Simulation summary

Task: estimate the AM05 result for tetragonal PdRuSi₄ (space group No. 123).
Answer: volume per atom 15.2 A^3/atom

Task: estimate the MACE-MPA-0 (machine-learned potential) result for orthorhombic Pb₂ScNbO₆ (lead scandium niobate) (space group No. 25).
Answer: volume per atom 14.5 A^3/atom

Task: estimate the PBE0@PBE result for SrAl2B2O7 (space group R32) (on the lattice of BaAl2B2O7).
Answer: theoretical lowest direct band-gap energy E_dir 6.985 eV

Task: estimate the PBE+U result for orthorhombic CoF₂MoO₃ (space group No. 63).
Answer: heat of formation -2.15 eV/atom